Simulation summary

DFT (r2SCAN) predicts that triclinic Sc4Si3 (P1, triclinic) (remark: the magnetic order is undecided) has a magnetic moment per atom of 0.0 μB per atom. r²SCAN with independent particles and G0W0's gap, at long wavelengths predicts that Cs2AuI (Fm-3m) (gap: G0W0, wavelength: 589, thickness: 500) has an index of refraction n(λ → ∞) at the independent-particle level of 1.89 and a long-wavelength birefringence in the independent-particle approximation of 0.000. r²SCAN+U predicts that trigonal SrMnFe4O8 (P-31m, trigonal) has a density of 4.59 g/cm^3. DFT (r2SCAN) gives Nb2Fe (P42/mnm) an energy relative to competing phases of 35 meV atom⁻¹ and a N(E_F) of 0.97 per eV per atom. DFT (r2SCAN) gives cubic ScNiAs (F-43m, cubic) an average volume per atom of 16 Å³ per atom. r²SCAN+rVV10 gives orthorhombic NaTlBr4 (P212121, orthorhombic) a density of 4.80 g/cm^3 and a cohesive energy per atom of 2.54 eV/atom. DFT (r2SCAN) gives the (100) surface of CoRhGe (Cmcm) a surface energy σ of 1.9 J/m². DFT (r2SCAN) predicts that ZnNbF6 (P21) has a heat of formation of -2.9 eV/atom. DFT (r2SCAN) gives a monoclinic LiV7As8(20-1) slab (C2/m, monoclinic) a surface energy σ of 1.3 J/m². DFT (r2SCAN) predicts that Ti3VC4 (Cmmm) has a heat of formation of -0.9 eV/atom. DFT (r2SCAN) gives rhombohedral MgZnBe4N4 (R3m, rhombohedral) a heat of formation of -1.0 eV/atom. r²SCAN+rVV10 gives monoclinic TiRu2O7 (C2/c, monoclinic) a heat of formation of -1.8 eV/atom.